RuMo(112̄0) slab (P6̄m2, #187), thickness t = 6.8 Å
functional: DFT (PBE)
remark: doubtful: it includes the strain energy of another functional's geometry
γ_surf: 2.65 J/m2

Ti₅Te₄(001) slab (I4/m, #87), thickness t = 7.4 Å
functional: DFT (PBE)
γ_surf: 1.09 J/m2